CdI2-type ferrous bromide, moments aligned in the same direction by HSE06 -> maximum atom-resolved spin moment 3.671 μB; vs experiment: FeBr2 (CdI2 type, P-3m1): ordered moment = 4.4 μB (for Fe, extrapolated to 0 K)